According to DFT (PBEsol), LiLaNCl in R3m has a low-frequency dielectric constant of 14. At the DFT (PBEsol) level, Ca2MgAsSb in Cmc2_1 (remark: doubtful) shows a low-frequency dielectric constant of 17. According to DFT (r2SCAN), CdGa2O4 in Fd-3m (on the lattice of CdIn2O4) has a low-frequency dielectric constant of 27. According to DFT (PBEsol), GaAl4As2P3 in I-4m2 (remark: doubtful) has a low-frequency dielectric constant of 12.